Computed values

Task: estimate the r²SCAN+rVV10 result for the reaction Hf(NEtMe)4 → Hf(NEtMe)3* + NEtMe* (Hf(NEtMe)4 = tetrakis(ethylmethylamido)hafnium) at a full inhibitor layer of acetic acid (bound by AcOH → C2H3O2* + ½ H2; 6.7 per nm²), less one molecule per cell, on clean Cu(111) (lateral cell area: 1.48 nm²) (remark: not checked against measurements; the inhibitors move aside, over an unknown barrier).
Answer: transition-state energy (relative to the separated reactants) 0.52 eV, activation barrier (from the adsorbed state) 1.31 eV, shift of the transition-state energy by the inhibitor (inhibited less uninhibited surface, each at its best site) 2.04 eV and reaction energy (from the separated reactants to the adsorbed products) -1.30 eV

Task: estimate the rev-vdW-DF2//r²SCAN+rVV10 result for the reaction [C4H9S]* + Ru(tmm)(CO)3 → [C4H9S]Ru(tmm)(CO)2* + CO (Ru(tmm)(CO)3 = tricarbonyl(trimethylenemethane)ruthenium) at a full inhibitor layer of butanethiol (bound by BuSH + OH* → C4H9S* + H2O; 3.0 per nm²), less one molecule per cell, on hydroxylated ZrO2(-111) in the monoclinic phase, with 4.5 bridging OH/nm² (lateral cell area: 1.33 nm²) (remark: not checked against measurements; an unconfirmed saddle).
Answer: transition-state energy (relative to the separated reactants) 0.82 eV and activation barrier (from the adsorbed state) 1.64 eV

Task: estimate the r²SCAN+rVV10 result for the reaction O-[C5H13O2Si]* + Mo(NtBu)2(NMe2)2 → O-Mo(NtBu)2(NMe2)* + [C5H13O2Si]NMe2 (Mo(NtBu)2(NMe2)2 = bis(tert-butylimido)bis(dimethylamido)molybdenum) at a full inhibitor layer of trimethoxy(propyl)silane (bound by Si(nPr)(OMe)3 + H* → SiC5H13O2* + CH4O; 2.8 per nm²) on amorphous SiO2 with 4.1×10¹⁴ OH/cm² (lateral cell area: 1.45 nm²) (remark: not checked against measurements; from a constrained structure, not a true saddle; one patch of a glass that a learned potential made; the slab has a lower form).
Answer: transition-state energy (relative to the separated reactants) 3.91 eV and activation barrier (from the adsorbed state) 4.73 eV

Task: estimate the optB88-vdW//r²SCAN+rVV10 result for the reaction O-H* + Hf(NMe2)4 → O-Hf(NMe2)3* + HNMe2 (Hf(NMe2)4 = tetrakis(dimethylamido)hafnium) at a full inhibitor layer of methanethiol (bound by MeSH + OH* → CH3S* + H2O; 3.3 per nm²), less one molecule per cell, on amorphous HfO2 with 6.7×10¹⁴ OH/cm² (lateral cell area: 1.19 nm²) (remark: not checked against measurements; one patch of a glass that a learned potential made).
Answer: transition-state energy (relative to the separated reactants) -1.45 eV, activation barrier (from the adsorbed state) 0.03 eV, shift of the transition-state energy by the inhibitor (inhibited less uninhibited surface, each at its best site) 0.56 eV, reaction energy (from the separated reactants to the adsorbed products) -1.95 eV and reaction energy (from the separated reactants to the separated products) -1.85 eV

Q: What does optB88-vdW//r²SCAN+rVV10 give for the reaction [C4H11N]* + MoO2Cl2 → [C4H11N]·MoO2Cl2 at a full inhibitor layer of butylamine (bound by BuNH2 → C4H11N*; 1.7 per nm²) on amorphous Si3N4 with 4.3 NH2 and 4.3 NH per nm² (1.16 nm² cell) (remark: not checked against measurements; an unconfirmed saddle; its edge-sharing tetrahedra may be unusually reactive; one patch of a glass that a learned potential made; the slab has a lower form)?
A: The transition-state energy (relative to the separated reactants) is -1.15 eV and the activation barrier (from the adsorbed state) is 0.70 eV.

Task: estimate the r²SCAN+rVV10 result for the reaction [C4H10O3P]* + Mo(CO)6 → [C4H10O3P]Mo(CO)5* + CO at a full inhibitor layer of butylphosphonic acid (bound by BuPO3H2 → PC4H10O3* + ½ H2; 5.9 per nm²), less one molecule per cell, on clean Mo(110) (lateral cell area: 1.54 nm²) (remark: not checked against measurements; from a constrained structure, not a true saddle; the reference layer relaxed to a lower form).
Answer: transition-state energy (relative to the separated reactants) 5.09 eV and activation barrier (from the adsorbed state) 5.53 eV

Task: estimate the rev-vdW-DF2//r²SCAN+rVV10 result for the reaction [C2F3O2]* + Ru(EtCp)2 → EtCp* + [C2F3O2]Ru(EtCp)* (Ru(EtCp)2 = bis(ethylcyclopentadienyl)ruthenium) at a full inhibitor layer of CF3COOH (bound by CF3COOH → C2O2F3* + ½ H2; 5.6 per nm²) on clean (100) surface of TiN (lateral cell area: 1.78 nm²) (remark: not checked against measurements; from a constrained structure, not a true saddle).
Answer: transition-state energy (relative to the separated reactants) 7.52 eV and activation barrier (from the adsorbed state) 8.22 eV

Q: What does rev-vdW-DF2//r²SCAN+rVV10 give for the reaction B(CH3)3(g) → B(CH3)2* + CH3* (dissociative adsorption) at two neighbouring atoms of a step's edge (bare Si and bare Si) on otherwise H-terminated 4H-SiC(000-1) with bilayer steps (2.62 nm² slab cell) (remark: r2SCAN+rVV10 missed its lab check on barriers; a spin crossing wasn't calculated; a structure isn't fully relaxed; its electronic state is in doubt)?
A: The transition-state energy (relative to the separated reactants) is -0.91 eV.

Q: What does r²SCAN+rVV10 give for the reaction RuO4 → RuO3* + O* at a full inhibitor layer of methanesulfonic acid (bound by MeSO3H → CH3SO3* + ½ H2; 5.7 per nm²), less one molecule per cell, on clean Ru(0001) (lateral cell area: 1.57 nm²) (remark: not checked against measurements; from a constrained structure, not a true saddle; the inhibitors move aside, over an unknown barrier)?
A: The transition-state energy (relative to the separated reactants) is -2.29 eV, the activation barrier (from the adsorbed state) is 0.94 eV and the shift of the transition-state energy by the inhibitor (inhibited less uninhibited surface, each at its best site) is 2.97 eV.

Task: estimate the r²SCAN+rVV10 result for the reaction [C2H5O]* + HfCp2Me2 → Me* + [C2H5O]Hf(C5H5)2Me (HfCp2Me2 = bis(cyclopentadienyl)dimethylhafnium) at a full inhibitor layer of ethanol (bound by EtOH → C2H5O* + ½ H2; 6.7 per nm²), less one molecule per cell, on clean W(110) (lateral cell area: 1.48 nm²) (remark: not checked against measurements; a higher saddle may lie on the way; an inhibitor lifts off the surface, over an unknown barrier; includes a rearrangement of the surface; the reference layer relaxed to a lower form; the top may be a constrained point on the way into the layer).
Answer: transition-state energy (relative to the separated reactants) 1.79 eV

Task: estimate the ωB97M-V//r²SCAN+rVV10 result for the reaction O-H* + Ir(acac)3 → O-Ir(acac)2* + Hacac (first ligand exchange) on hydroxylated (0001) surface of α-Al2O3 with a bridging OH density of 15.3 nm⁻² (1.37 nm² slab cell) (remark: r2SCAN+rVV10 missed its lab check on barriers; a higher saddle may lie on the way; a structure isn't fully relaxed; crowded by its periodic images).
Answer: transition-state energy (relative to the separated reactants) 0.12 eV

Q: What does optB88-vdW//r²SCAN+rVV10 give for the reaction O-H* + Hf(NMe2)4 → O-Hf(NMe2)3* + HNMe2 (Hf(NMe2)4 = tetrakis(dimethylamido)hafnium) at a full inhibitor layer of butylphosphonic acid (bound by BuPO3H2 + OH* → PC4H10O3* + H2O; 3.4 per nm²) on amorphous TiO2 with 4.1 OH per nm² (1.46 nm² cell) (remark: not checked against measurements; from a constrained structure, not a true saddle; one patch of a glass that a learned potential made)?
A: The transition-state energy (relative to the separated reactants) is 4.97 eV, the activation barrier (from the adsorbed state) is 6.30 eV and the shift of the transition-state energy by the inhibitor (inhibited less uninhibited surface, each at its best site) is 7.15 eV.

Task: estimate the r²SCAN on r²SCAN+rVV10 geometries result for the reaction Si-H + H2 → Si-H + H2 of one molecule with one Si-H bond in Si44N62H26 model of a-SiN:H with 20% hydrogen content (at one Si–H bond of length 1.48 Å chosen for a low saddle-point energy, with nearest neighbours 1 H and 3 N for the attacked atom and 1 Si for the leaving atom) (remark: barely checked against measurements; the glass is a bond-switching model; other bonds change too; probably about 0.2 eV too low, to judge by coupled cluster on molecules).
Answer: transition-state energy (relative to the free gas and the empty glass) 1.79 eV and activation barrier (from the molecule's lowest state beside the bond) 1.86 eV